DFT results

Within DFT (LDA), CuSnO₂ (No. 99) is found to have an average Fermi velocity of 3.666 10⁵ m/s.